DFT results

r2SCAN+rVV10 gives a surface Ir atom (bonded to 9 Ir, and to 2 N of the adsorbate; 0.3 Å above the adsorbate-free surface's top heavy atom) beside the adsorbed product of the step N2H4 → NH2* + NH2* (N2H4 dissociates at its N-N bond) on bare Ir(111) (coverage 0.98 per nm²) (remark: the product may have lower forms) a shortest Ir–Ir bond of 2.70 Å, a longest Ir–Ir bond length of 2.97 Å and a surface–adsorbate Ir–N bond length of 2.10 Å.